DFT results

* rhombohedral ordered Hg0.4Mg0.6S0.8Se0.2(11-20) slab [R3m, #160], 8.2 Å film: GGA-PBEsol ionization potential 5.77 eV